crystal, space group, theory, result
MoLu₂O₅, "C2/m, No. 12", "PET-MAD, harmonic, on a structure that the potential relaxed and DFT didn't", "minimum optical mode frequency at Γ from a machine-learning force field (MLFF, imaginary modes negative) 104 cm^-1; MLIP highest zone-center phonon frequency without the non-analytical correction 750 cm^-1; lowest vibrational wavenumber among modes that double the unit cell (machine-learned force field, negative when imaginary) 53 cm^-1; MLIP minimum phonon frequency ω_min (negative if imaginary, otherwise 0) 0 cm^-1; highest phonon frequency from a machine-learned interatomic potential 750 cm^-1; mean phonon frequency ⟨ω⟩ (MLIP) 323 cm^-1"
ZrSi₆, "Cmcm, No. 63", "PET-MAD, harmonic, on a structure that the potential relaxed and DFT didn't", "minimum optical mode frequency at Γ from a machine-learning force field (MLFF, imaginary modes negative) 62 cm^-1; MLIP highest zone-center phonon frequency without the non-analytical correction 519 cm^-1; lowest vibrational wavenumber among modes that double the unit cell (machine-learned force field, negative when imaginary) 33 cm^-1; MLIP minimum phonon frequency ω_min (negative if imaginary, otherwise 0) 0 cm^-1; highest phonon frequency from a machine-learned interatomic potential 519 cm^-1; mean phonon frequency ⟨ω⟩ (MLIP) 297 cm^-1"
HfGaScO₅, "P2/m, No. 10", "PET-MAD, harmonic, on a structure that the potential relaxed and DFT didn't", "minimum optical mode frequency at Γ from a machine-learning force field (MLFF, imaginary modes negative) 41 cm^-1; MLIP highest zone-center phonon frequency without the non-analytical correction 793 cm^-1; lowest vibrational wavenumber among modes that double the unit cell (machine-learned force field, negative when imaginary) 21 cm^-1; MLIP minimum phonon frequency ω_min (negative if imaginary, otherwise 0) 0 cm^-1; highest phonon frequency from a machine-learned interatomic potential 804 cm^-1; mean phonon frequency ⟨ω⟩ (MLIP) 369 cm^-1"
Y₂Ge, "R3̄, No. 148", "PET-OMat, harmonic, on a structure that the potential relaxed and DFT didn't", "minimum optical mode frequency at Γ from a machine-learning force field (MLFF, imaginary modes negative) 27 cm^-1; MLIP highest zone-center phonon frequency without the non-analytical correction 206 cm^-1; lowest vibrational wavenumber among modes that double the unit cell (machine-learned force field, negative when imaginary) 14 cm^-1; MLIP minimum phonon frequency ω_min (negative if imaginary, otherwise 0) 0 cm^-1; highest phonon frequency from a machine-learned interatomic potential 206 cm^-1; mean phonon frequency ⟨ω⟩ (MLIP) 127 cm^-1"
HgBaGe₂O₆, "P2₁, No. 4", "PET-OMat, harmonic, on a structure that the potential relaxed and DFT didn't", "minimum optical mode frequency at Γ from a machine-learning force field (MLFF, imaginary modes negative) 27 cm^-1; MLIP highest zone-center phonon frequency without the non-analytical correction 799 cm^-1; lowest vibrational wavenumber among modes that double the unit cell (machine-learned force field, negative when imaginary) 16 cm^-1; highest phonon frequency from a machine-learned interatomic potential 814 cm^-1"
AuSiNS, "Pccn, No. 56", "PET-MAD, harmonic, on a structure that the potential relaxed and DFT didn't", "minimum optical mode frequency at Γ from a machine-learning force field (MLFF, imaginary modes negative) 11 cm^-1; MLIP highest zone-center phonon frequency without the non-analytical correction 1064 cm^-1; lowest vibrational wavenumber among modes that double the unit cell (machine-learned force field, negative when imaginary) 8 cm^-1; MLIP minimum phonon frequency ω_min (negative if imaginary, otherwise 0) 0 cm^-1; highest phonon frequency from a machine-learned interatomic potential 1086 cm^-1; mean phonon frequency ⟨ω⟩ (MLIP) 374 cm^-1"
Sr3ScInSb4, Pnnm, "PET-MAD, harmonic, on a structure that the potential relaxed and DFT didn't", "minimum optical mode frequency at Γ from a machine-learning force field (MLFF, imaginary modes negative) 22 cm^-1; MLIP highest zone-center phonon frequency without the non-analytical correction 216 cm^-1; lowest vibrational wavenumber among modes that double the unit cell (machine-learned force field, negative when imaginary) 13 cm^-1; MLIP minimum phonon frequency ω_min (negative if imaginary, otherwise 0) 0 cm^-1; highest phonon frequency from a machine-learned interatomic potential 216 cm^-1; mean phonon frequency ⟨ω⟩ (MLIP) 110 cm^-1"
SnPd₃O₅, "P2/m, No. 10", "PET-MAD, harmonic, on a structure that the potential relaxed and DFT didn't", "minimum optical mode frequency at Γ from a machine-learning force field (MLFF, imaginary modes negative) 13 cm^-1; MLIP highest zone-center phonon frequency without the non-analytical correction 848 cm^-1; lowest vibrational wavenumber among modes that double the unit cell (machine-learned force field, negative when imaginary) 6 cm^-1; MLIP minimum phonon frequency ω_min (negative if imaginary, otherwise 0) 0 cm^-1; highest phonon frequency from a machine-learned interatomic potential 865 cm^-1; mean phonon frequency ⟨ω⟩ (MLIP) 356 cm^-1"
WHfBaO₆, "Pnnm, No. 58", "PET-MAD, harmonic, on a structure that the potential relaxed and DFT didn't", "minimum optical mode frequency at Γ from a machine-learning force field (MLFF, imaginary modes negative) 40 cm^-1; MLIP highest zone-center phonon frequency without the non-analytical correction 902 cm^-1; lowest vibrational wavenumber among modes that double the unit cell (machine-learned force field, negative when imaginary) 26 cm^-1; MLIP minimum phonon frequency ω_min (negative if imaginary, otherwise 0) 0 cm^-1; highest phonon frequency from a machine-learned interatomic potential 916 cm^-1; mean phonon frequency ⟨ω⟩ (MLIP) 338 cm^-1"
SnTeO4, C2, "PET-MAD, harmonic, on a structure that the potential relaxed and DFT didn't", "minimum optical mode frequency at Γ from a machine-learning force field (MLFF, imaginary modes negative) 18 cm^-1; MLIP highest zone-center phonon frequency without the non-analytical correction 794 cm^-1; lowest vibrational wavenumber among modes that double the unit cell (machine-learned force field, negative when imaginary) 7 cm^-1; MLIP minimum phonon frequency ω_min (negative if imaginary, otherwise 0) 0 cm^-1; highest phonon frequency from a machine-learned interatomic potential 812 cm^-1; mean phonon frequency ⟨ω⟩ (MLIP) 349 cm^-1"
ZrBi₂O₅, "P2₁/c, No. 14", "PET-MAD, harmonic, on a structure that the potential relaxed and DFT didn't", "minimum optical mode frequency at Γ from a machine-learning force field (MLFF, imaginary modes negative) -17 cm^-1; MLIP highest zone-center phonon frequency without the non-analytical correction 762 cm^-1; lowest vibrational wavenumber among modes that double the unit cell (machine-learned force field, negative when imaginary) -27 cm^-1; MLIP minimum phonon frequency ω_min (negative if imaginary, otherwise 0) -27 cm^-1; highest phonon frequency from a machine-learned interatomic potential 785 cm^-1"
WNbSrO₆, "Pmn2₁, No. 31", "PET-OMat, harmonic, on a structure that the potential relaxed and DFT didn't", "minimum optical mode frequency at Γ from a machine-learning force field (MLFF, imaginary modes negative) -305 cm^-1; MLIP highest zone-center phonon frequency without the non-analytical correction 824 cm^-1; lowest vibrational wavenumber among modes that double the unit cell (machine-learned force field, negative when imaginary) -306 cm^-1; MLIP minimum phonon frequency ω_min (negative if imaginary, otherwise 0) -306 cm^-1; highest phonon frequency from a machine-learned interatomic potential 836 cm^-1"